Computed values

Crystal; Symmetry; Method; Remark; Lowest zone-center optical phonon frequency (negative if imaginary) [cm-1]
NaGaPbO4; I-4; LDA; doubtful: it relaxed to a cell whose proportions differ from the given one's by over 8%; 143.7
PtAl4; I4/mmm; EAM (force field); -; 83.63